Compound & Symmetry & Method & Result \\
\hline
MgBeSi2As4 & I-4 & r2SCAN & strongest Raman line 187 cm-1; strongest Raman line percent of area 26; strongest Raman line efficiency 2000 ×10⁻⁹ per cm per sr; total Raman efficiency 7400 ×10⁻⁹ per cm per sr; mean electronic permittivity 9.40 \\
RhTe & P63/mmc & r2SCAN & strongest Raman line 140 cm-1 \\